Computed values

According to r2SCAN meta-GGA, Pt3Au6ZnHg2 (Cmm2, no. 35) (under biaxial strain of +2% in the (100) plane, other dimensions fixed) has an average nearest-neighbour interatomic distance of 2.788 Å, a shortest Hg nearest-neighbour distance of 2.866 Å and a longest Hg–neighbour distance in the first coordination sphere of 3.112 Å.
According to r2SCAN meta-GGA, Ti6N (P-31m, no. 162) (under biaxial strain of +1.5% in the (0001) plane, other dimensions fixed) has an average nearest-neighbour interatomic distance of 2.086 Å, a shortest Ti nearest-neighbour distance of 2.086 Å and a longest Ti–neighbour distance in the first coordination sphere of 2.086 Å.
At the r2SCAN meta-GGA level, CsCdBi (P4/nmm, no. 129) (under +1.8% shear between [100] and [001]) shows an average nearest-neighbour interatomic distance of 3.324 Å, a shortest Cd nearest-neighbour distance of 3.059 Å and a longest Cd–neighbour distance in the first coordination sphere of 3.077 Å.
At the r2SCAN meta-GGA level, SrCa2As2 (P-3m1, no. 164) (under biaxial strain of +2.4% in the (0001) plane, other dimensions fixed) shows an average nearest-neighbour interatomic distance of 3.048 Å, a shortest Ca nearest-neighbour distance of 2.958 Å and a longest Ca–neighbour distance in the first coordination sphere of 3.075 Å.
At the r2SCAN meta-GGA level, SrLaPSe (R3m, no. 160) (under biaxial strain of +1.6% in the (0001) plane, other dimensions fixed) shows an average nearest-neighbour interatomic distance of 3.070 Å, a shortest Se nearest-neighbour distance of 3.177 Å and a longest Se–neighbour distance in the first coordination sphere of 3.206 Å.
At the r2SCAN meta-GGA level, CuAuAgIn (P4_2/mmc, no. 131) (in the unit cell of PdAuAgIn) shows an average nearest-neighbour interatomic distance of 2.892 Å and an average distance from the Cu site to its 12 nearest neighbors of 2.909 Å.
At the r2SCAN meta-GGA level, MgHg4Se5 (I-4m2, no. 119) (in the unit cell of MgHg4S5) shows an average nearest-neighbour interatomic distance of 2.532 Å and an average distance from the Se site to its 4 nearest neighbors of 2.544 Å.
At the r2SCAN meta-GGA level, Co8N (Fm-3m, no. 225) (under +4.5% shear between [001] and [110]) shows an average nearest-neighbour interatomic distance of 2.014 Å, a shortest Co nearest-neighbour distance of 1.878 Å and a longest Co–neighbour distance in the first coordination sphere of 2.591 Å.
At the r2SCAN meta-GGA level, CaScTeSe (R3m, no. 160) (in the unit cell of CaYTeSe) shows an average nearest-neighbour interatomic distance of 2.938 Å and an average distance from the Sc site to its 6 nearest neighbors of 2.944 Å.
According to r2SCAN meta-GGA, GaNbO4 (F-43m) (+1.5% uniaxial strain along [110], other dimensions held) has an average nearest-neighbour interatomic distance of 1.830 Å, a shortest Nb nearest-neighbour distance of 1.837 Å and a longest Nb–neighbour distance in the first coordination sphere of 1.844 Å.
At the r2SCAN meta-GGA level, Hf2NiSi2 (Immm, no. 71) (in the unit cell of Hf2PdSi2) shows an average nearest-neighbour interatomic distance of 2.543 Å and an average distance from the Ni site to its 4 nearest neighbors of 2.377 Å.
At the r2SCAN meta-GGA level, YSc2InN4 (Pmmm, no. 47) (under biaxial strain of +2.25% in the (010) plane, other dimensions fixed) shows an average nearest-neighbour interatomic distance of 2.347 Å, a shortest Y nearest-neighbour distance of 2.350 Å and a longest Y–neighbour distance in the first coordination sphere of 2.385 Å.